According to r2SCAN+rVV10, a Sc4Bi3Sb(310) slab (Pm-3m) has a surface energy of 0.90 J/m².
At the r²SCAN level, a ZnAlAsTe(102) slab (P-42_1m) shows a surface energy of 0.51 J/m².
At the r²SCAN level, a β1-Cu3Al(331) slab shows a surface energy of 1.73 J/m².
According to r2SCAN+rVV10, a CsY3Te4(01-18) slab (R-3m) has a surface energy of 0.48 J/m².
At the r2SCAN+U level, a β-molybdenum trioxide(10-2) slab (P2_1/c) shows a surface energy of 0.32 J/m².
According to r2SCAN+rVV10, the (2-1-11) surface of SrLuMgGa2Se6F (P312) has a surface energy of 0.55 J/m².
According to r²SCAN, the (01-12) surface of TiGeO4 (P3121) has a surface energy of 0.75 J/m².
According to r²SCAN, a TiVAl2(112) slab (I4/mmm) has a surface energy of 1.74 J/m².
At the r²SCAN level, the (0001) surface of Li6Hg3Al4SiS14 (P3) shows a surface energy of 0.44 J/m².
At the r²SCAN level, a CaNiGe3(100) slab (Pm-3n) (alternative slab cut, spin polarization off) shows a surface energy of 0.72 J/m².
According to r²SCAN, a RbNb2O4(010) slab (Amm2) has a surface energy of 1.01 J/m².
According to r²SCAN, a Be4Se3S(10-10) slab (P3m1) has a surface energy of 0.51 J/m².